DFT results

crystal	case	functional	remark	result
gas-phase dissociation Hf(NMe2)2(OEt)⁻ → Hf(NMe2)2⁻ + OEt	-	ωB97M-V//ωB97X-D3(BJ)	not checked against measurements; a structure keeps a stray imaginary mode	dissociation energy at 0 K 5.10 eV
H-terminated Si(100)-(2×1) (one H per dimer atom)	band of the rock of CH3 bonded to N (the highest in wavenumber of 3 such; 2 modes per cell) at the reacting site after the step Si-H* + HfCp(NMe2)3 → Si-Hf(C5H5)(NMe2)2* + HNMe2, lateral cell size 1.2 nm²	r²SCAN+rVV10	the product may have lower forms	harmonic wavenumber (intensity-weighted mean) 1277 cm-1